Calculated properties

the aqueous cleavage of the Hf-O bond of Hf(OH)3-OZr(OH)3 (a cluster model of doped or mixed HfO2) by HF with H3O⁺, 3 further explicit waters, etchant at 1 mol/L, its parts already together, a path on which the metal first binds the new group | r²SCAN-D4/SMD//B3LYP-D4 (remark: this method missed its lab check; includes the metal's uptake of water; the metal may hold too few waters; forms with a further bridge, which can be much lower, were left out) | Gibbs free energy of the reactant complex relative to the separated reactants at 25 °C: -113.0 kJ/mol | G_rel of the 1st TS (forming Hf–F bond, 25 °C, zero at separated reactants): -103.1 kJ/mol | relative Gibbs energy of intermediate 1 (bond intact, new group other than H2O on the metal center, 25 °C, separated reactants = 0): -168.6 kJ/mol | ΔG(TS2, 2 H transfers) vs. separated reactants at 25 °C: -121.0 kJ/mol | ΔG(separated reactants → Int2) at 25 °C, with the bond still intact and a new ligand other than water on the metal: -176.5 kJ/mol | free energy at 25 °C of the third activated complex (cleavage of the Hf-O bond) with the separated reactants taken as zero: -113.0 kJ/mol